First-principles data

Calculations on ZrSiO4 (space group Cmmm) with WC yield a mean electron mass of 0.57 m_e.

With WC, we obtain for orthorhombic barium indate (under uniaxial strain of +2% in the [100] direction, other dimensions fixed) a mean electron mass of 0.23 m_e.

Calculations on rhombohedral Fe₃GaO₆ (space group R3, No. 146) (constrained to the InFe₃O₆ lattice) with DFT (PBE) (remark: doubtful) yield a mean electron mass of 2.85 m_e.

Calculations on h-boron nitride (under uniaxial strain of +2.4% in the [112̄0] direction, other dimensions fixed) with non-SCC DFTB+LJ (tight binding) yield a mean electron mass of 0.60 m_e.

With rev-vdW-DF2, we obtain for orthorhombic ZnSn₂F₆ (space group Immm, No. 71) a mean electron mass of 0.56 m_e.

Calculations on monoclinic Al₂GaPAs₂ (space group Cm, No. 8) ((001) biaxial strain, ε = -1.5%) with AM05 yield a mean electron mass of 0.33 m_e.

With mBJ, we obtain for Ga2Al2SnO8 (space group C2/m) (+1% uniaxial strain along [001]) a mean electron mass of 0.43 m_e.

With DFT (PBE), we obtain for orthorhombic WMo₃S₈ (space group Imm2, No. 44) (under uniaxial strain of +1.5% in the [001] direction, other dimensions fixed) (remark: doubtful) a mean electron mass of 0.62 m_e.

With AM05, we obtain for TiO2(B) (space group C2/m) (+0.8% biaxial strain in the (001) plane) a mean electron mass of 2.15 m_e. Experimentally, unstrained TiO2 (anatase, I41/amd) has an electron mass of 1 m_e (single crystal).

With DFT (r2SCAN), we obtain for orthorhombic Hf₂PbSnO₆ (space group Amm2, No. 38) (+2% biaxial (010) strain at constant perpendicular cell length) a mean electron mass of 0.37 m_e.

With r2SCAN+rVV10, we obtain for monoclinic Pb₄S₂SeTe (space group Pm, No. 6) (remark: doubtful) a mean electron mass of 0.28 m_e.

Calculations on rhombohedral TiSnPb₂O₆ (space group R3m, No. 160) with DFT (r2SCAN) yield a mean electron mass of 1.02 m_e.